First-principles data

Compound & Space group & Functional & Calculated E$_{gap}$ [eV] \\
\hline
CaMg$_{2}$SbAs & P3m1 & GW (G0W0@HSE06) & 1.8 \\
SrPdIn & P$\bar{6}$2m & HSE & 0.0 \\